DFT results

* α-quartz SiO2 in P3221, Sn on Si's site next to interstitial Cu, in its lowest form at each charge: r²SCAN (remark: not checked against measurements) V_rel (q = +1, E_F = VBM) 22.4 Å^3, relaxation volume for q = +1, E_F at the CBM 37.3 Å^3, sensitivity of the defect formation energy to biaxial tensile strain in the (001) plane, charge state +1, electron chemical potential at the VBM -105 meV/%, rate of change of the formation energy with uniaxial-stress tensile strain along [100], q = +1, Fermi energy at the valence band edge, lowest value over orientations -86 meV/%, max ∂E_form/∂ε for [100] uniaxial stress, tension positive, maximum taken over orientations, charge state q = +1, ε_F = VBM 4 meV/%
* beta-trisilicon tetranitride, (B_{Si} + Mg_{Si}) complex, charge -2, spin 1/2, about Cs symmetry, nucleus: Si with 4 N at 1.72 to 1.74 Å, 3.36 Å from the atom with the most spin, mean of 2 alike: r²SCAN on HSE06 geometries (remark: the isotropic part lacks core polarization) A_iso(²⁹Si) 2.17 MHz, anisotropic ²⁹Si hyperfine constant b (A∥ = a + 2b) -0.49 MHz
* NaCl-type CaO with 1 Mg substituted for Ca per 16 formula units, stress-free, space group Im-3m, pseudocubic axes a ≤ b ≤ c, single domain at 0 K and fixed strain: GGA-PBEsol (remark: not checked against measurements) effective dielectric constant along the c axis over a ±1 MV/cm field range 17.4, induced dipole moment per unit volume along c in a 1 MV/cm field 1.45 μC cm⁻², stored energy density at 1 MV/cm along the c axis 0.72 J/cm³
* monoclinic hafnium(IV) oxide, Sc_{Hf} center, charge +1, spin 1, about C1 symmetry, nucleus: Sc with 7 O at 2.11 to 2.21 Å, part of the defect, 2.16 Å from the atom with the most spin: PBEsol on HSE06 geometries (remark: transition-metal guests' couplings missed their lab check; a lower, rearranged state exists) isotropic ⁴⁵Sc hyperfine coupling constant A_iso -9.28 MHz, b(⁴⁵Sc) (where A_∥ = a + 2b) 0.44 MHz
* zinc-blende GaP in F-43m, Sb on Ga's site, net spin 0 μB at charge 0 and 1 μB at charge -1: HISS (remark: from an extrapolated curve; such barriers missed their lab check, and real ones can be far lower) Marcus barrier height for electron trapping at the defect with charge 0 0.03 eV
* Si₂₈B₆P₄O₇₅ glass (a borophosphosilicate with Si, B and P in the atomic proportions 14:3:2), reaction P-O + H2S → P-SH + H-O of one molecule with one P-O bond, at one 1.58 Å bond of the attacked PO4 unit, selected for low transition-state energy, the leaving O bridging 1 P and 1 Si at an angle of 131°: PBE0-D3(BJ) on r²SCAN+rVV10 geometries (remark: the glass is a bond-switching model; the highest of 2 saddles; a higher saddle may lie on the way) calculated E_LUMO − E_HOMO at Γ for the TS cell 6.86 eV
* Si on C's site near the interface of SiO2 on the polar faces of 4H-SiC (model 3), 3.8 Å into the 4H-SiC from interface 1, the Si face, (0001), of 4H-SiC against SiO2, at a site bonded to 4 Si: HISS (remark: one site in one model; the same calculation in HSE06 missed its lab check) ε(+1/0) − E_VBM, 4H-SiC 0.45 eV
* the gas-phase oxidative addition Co(CH2CHCH2)(CO)2 + CH3CH2I → Co(CH2CHCH2)(C2H5)I(CO)2: ωB97X-D3(BJ) (remark: the path may end in a higher isomer of the product) internuclear distance R(C-I) of the ruptured bond in the reaction product 4.62 Å, MBO(C···I) for the cleaved bond in the product 0.06, Co–C internuclear separation for the product's new bond 2.02 Å, Mayer bond index for the Co-C bond formed in the product 0.93, Co–I internuclear separation for the product's new bond 2.64 Å, Mayer bond index for the Co-I bond formed in the product 0.81
* reaction Ru(C6H6)(tmm)* → Ru(cyclo[CCHCHCHCHCH])(tmm)* + H* on Ru(0001) precovered with 7.5 CO per nm², 1.59 nm² cell, tmm: trimethylenemethane: rev-vdW-DF2 stretched C-H bond length in the TS geometry (bond breaking) 1.59 Å, transition-state imaginary-mode wavenumber with immobile slab atoms, sign dropped 795 cm^-1, transition-state net Bader charge of the adsorbate 0.13 e, E_ZPE(TS) − E_ZPE(IS) -0.15 eV
* indium monophosphide, (Si_{In} + Hᵢ) complex, minimum-energy configuration at every charge state: DD-r²SCAN relaxation volume ΔV_rel of the 0 charge state -13.1 Å^3, rate of change of formation energy with (001) in-plane biaxial tensile strain at charge 0 53 meV/%, minimum ∂E_form/∂ε over orientations, uniaxial tension along [110] with lateral relaxation, charge state 0 23 meV/%, dE_f/dε for uniaxial stress ∥ [110] (ε > 0 in tension, q = 0, max. over orientations) 29 meV/%
* B-diniobium pentoxide in C2/c, no. 15, Br_{O} center, occupying the 4e lattice site, which has 2 niobium nearest neighbours at 1.93 Å on average, with atoms exchanged with the pure elemental phases: HSE06 (remark: an unsure finite-size correction; not checked against measurements) defect formation energy at the valence band maximum (q = +7) -7.19 eV
* interstitial O in amorphous Ga-Zn-O with an Ga/Zn atomic ratio of 2/1, at a site where it rests at charge 0 as a peroxide ion, with O bonded to Ga at 1.96 Å, Zn at 2.02 Å, and O bonded to Zn at 1.98 Å, Ga at 1.98 Å, Fermi level at the conduction band minimum, against ½O2: HSE06 (remark: a learned potential made the glass; not checked against measurements, and a related check on crystals missed; one site in one model) charged-state formation energy (q = 0) 1.15 eV
* O_i near the a-HfO₂/a-InGaZnO₄ interface, a-InGaZnO₄, 0.7 Å from interface 1, bonding 1 In + 1 O (charge +1) / 1 Ga + 1 In + 1 Zn (charge -2): TASK (remark: one site in one model; the glass itself may hold the carrier; includes a wider rearrangement of the stack; the defect moves or rebonds away from this site; not converged with the cell's size; its depth differs with its charge; the same calculation in HSE06 missed its lab check) 0/-2 trap level above the valence band edge of amorphous InGaZnO₄ 1.67 eV
* θ-Al2O3 in C2/m, Hf on Al's site next to Mg on Al's site, charge -1, spin 1/2, on the Al site with 6 O at a mean 1.93 Å and the Al site with 6 O at a mean 1.93 Å, about C1 symmetry, nucleus: Al with 4 O at 1.75 to 1.80 Å, 3.01 Å from the atom with the most spin: DD-PBE0 on HSE06 geometries (remark: the isotropic part lacks core polarization) ²⁷Al Fermi contact coupling A_iso 11.5 MHz, axial part b of the aluminum-27 hyperfine interaction (A∥ = A_iso + 2b) 5.85 MHz
* ZrSiO4 in I41/amd, Mg on Si's site, in the growth that favours it most, with chemical potentials relative to the elements of -5.03 eV for Mg and -7.11 eV for Si: r²SCAN with HSE06 band edges (remark: not converged with the cell's size; not checked against measurements) defect formation energy at the valence band maximum (q = +2) 2.38 eV, defect formation energy at the valence band maximum (q = +1) 3.45 eV, defect formation energy at the valence band maximum (q = -2) 8.13 eV, ΔH_f (E_F = E_VBM + E_g/2) 1.68 eV
* amorphous gallium zinc oxide with an atomic Ga:Zn ratio of 1:5, Zn atom (with a share of the trapped electrons; neighbours O at 1.96, 2.05 and 2.19 Å; nearest metal Zn at 2.64 Å; 1.65 Å from the defect) at an O vacancy (charge 0; the missing O was bonded to 4 Zn; nearest metals Zn at 1.6 Å, Zn at 1.7 Å, Zn at 1.7 Å, Zn at 2.0 Å and Zn at 3.1 Å): LAK on r²SCAN geometries (remark: such values missed their lab check; a learned potential made the glass) ⁶⁷Zn C_Q 19.7 MHz, electric field gradient asymmetry parameter 0.70
* HfO₂:La (Pca2₁, 12.5% cation-site substitution, 3.12% of O sites vacant for charge balance), (001) film, -2% biaxial strain, Hf₂₈La₄O₆₂ SQS cell, homogeneous polarization switching via Pbcm with O crossing the cation planes: GGA-PBEsol (remark: not checked against measurements; the polar phase is strongly distorted) transition-state energy for polarization switching, relative to the initial polar state 177.0 meV per formula unit, ΔE between final and initial polarization states, E_final − E_initial, with dopants kept on their original sites 69.3 meV per formula unit, P_s = ΔP/2 along the c axis 78.6 μC cm⁻²
* Ge(100)-(2×1), with one I on each dimer atom, etch step (*Ge)2(*GeI)GeI + Br(g) → (*Ge)2GeIBr + *GeI• (Br• breaking the Ge-Ge dimer bond), 1.28 nm² cell: rev-vdW-DF2//r²SCAN+rVV10 (remark: r2SCAN+rVV10 missed its lab check on barriers; a ligand bridges two atoms, which the equation doesn't show; its electronic state is in doubt; semilocal DFT tends to lower or remove radicals' barriers; the etchant has already bound at the start; the saddle may be that of another motion) overall activation energy, taken as the largest climb from any state to a later one 0.36 eV
* CH₃OH(ads) → CH₃O(ads) + H(ads) on RuAl(110) with mixed Al/Ru termination: RPBE//rev-vdW-DF2 (remark: not checked against measurements) reaction energy E_rxn, non-interacting separate adsorbates -0.68 eV
* amorphous indium gallium zinc oxide with an atomic ratio of In:Ga:Zn = 3:1:1, In atom (bonded to 5 O; 3.46 Å from the defect) at an O vacancy (charge +2; the missing O was bonded to 2 In and 2 Zn; nearest metals In at 2.0 Å, In at 2.2 Å, Zn at 2.6 Å, Zn at 2.9 Å and Zn at 3.1 Å): r²SCAN (remark: such values missed their lab check, which had only other elements; a learned potential made the glass; includes a lasting rearrangement of the glass) ¹¹⁵In nuclear quadrupole coupling constant (C_Q) 287 MHz, electric field gradient asymmetry parameter 0.41
* shorted thin-film capacitor of wurtzite-structured Al₀.₆₇Sc₀.₃₃N(0001) with Ti-terminated TiN(111) as top and bottom electrodes, 8 cation planes thick, ordered alloy with zigzag chains of the rarer cation, rock-salt TiN strained to fit the film, single domain, with Al in place of the metal of the electrode's first plane at its top interface, polarized away from the top interface, at the interface that the polarization points away from: r²SCAN+rVV10 (remark: not checked against measurements; the electrode is strained by up to 5.6%; an interface reacted) interplanar distance from the film's interfacial cation layer to the nearest electrode plane 2.35 Å, corrugation of the electrode plane nearest the film 0.14 Å, QTAIM charge per unit area on the closer half of the electrode 16.32 e/nm², mean N Bader charge (outermost N sites of the film) -2.26 e, z(outermost N) − z(outermost cations) in the film (z pointing outward) 1.27 Å
* IGZO in R3m, no. 160, Pt_{Ga} center: HSE06 (remark: not converged with the cell's size; spin-orbit coupling matters here, and is left out; less sure for a partly filled d or f shell; a charge may not be stable; the host's gap may be too narrow) trap level E_t − E_v (2+/1+) 0.04 eV
* aqueous HF₂⁻-induced Ge–Ge bond cleavage in Ge(OGeH₃)₂(GeH₃)–GeH₃, a cluster model for germanium beneath its native oxide, 3 additional explicit water molecules, 1 M etchant, direct pathway without adduct formation: r²SCAN-D4/SMD//B3LYP-D4 (remark: this method missed its lab check; in ωB97M-V/SMD it lies below a neighboring minimum, so is no barrier from that side) ΔG(TS3, H transfer) vs. separated reactants at 25 °C 88.4 kJ/mol
* the reaction Mo(C6H6)2* → Mo(cyclo[CCHCHCHCHCH])(C6H6)* + H* on Si-terminated tetragonal MoSi2(112) precovered with 6.1 Cl per nm², 1.65 nm² cell: harmonic transition-state theory on RPBE//rev-vdW-DF2 (remark: the surface itself rearranges; includes a transfer of charge that depends on the cell, and is probably overstated; the layer rearranges into a higher form than its reference, and a lower one may exist; the search may have missed a lower arrangement of the layer; may include a further rebuilding of the surface; only an estimate, as no saddle converged; may be too fast, as any rise to the separated fragments isn't counted) base-10 logarithm of the forward reaction rate constant in s⁻¹ at 200 °C -19.5, base-10 logarithm of the forward reaction rate constant in s⁻¹ at 300 °C -14.1, base-10 logarithm of the forward reaction rate constant in s⁻¹ at 400 °C -10.4